P atom replacing Mo at the coincident-lattice interface between tetragonal MoSi₂(110) and the Si-terminated (111) face of 3C-SiC, solute coverage 1 atom per 0.71 nm², 4:9 coincidence cell, 0.1° rotation, SiC strained -2% and -2.3%; RPBE (remark: the same calculation in r2SCAN missed its lab check; an idealized interface, with no sites tried inside the SiC; includes a transfer of charge that parted faces wouldn't have); Rice-Wang change in the work of separation per solute atom (negative if embrittling) (solute on the SiC fracture surface) -3.16 eV